DFT results

At the PBEsol level, a sheet of FeOCl (remark: not the ground state) shows a net magnetic moment μ of 1.33 μB per atom.

At the r2SCAN level, Cu4In3AlO8 (P2/m, no. 10) (at 6 GPa) shows a lattice constant a of 5.471 Å, a b lattice parameter of 3.124 Å, a c-axis lattice parameter of 11.62 Å, a mass per unit volume of 6.374 g/cm3, a mean nearest-neighbor separation of 1.888 Å and a minimum distance from O to its nearest neighbors of 1.823 Å.

At the PBEsol level, AlW3Mo4 (P2, no. 3) shows a V/N of 15.4 Å3/atom.

According to revPBE, NaLiNb2O6 (R3, no. 146) has a computed electronic band gap of 3.21 eV.